Computed values

Compound  Symmetry  Method  Result
Sc6AsTe3S2  C2/m  r2SCAN meta-GGA  average Bader volume of Sc 11.7 Å³; average Bader volume of As 30.4 Å³; average Bader volume of Te 36.2 Å³; average Bader volume of S 26.4 Å³
C17H15BrN2O2  P-1  r2SCAN+rVV10  average Bader volume of C 9.9 Å³; average Bader volume of H 6.5 Å³; average Bader volume of O 15.6 Å³; average Bader volume of N 13.7 Å³; average Bader volume of Br 35.5 Å³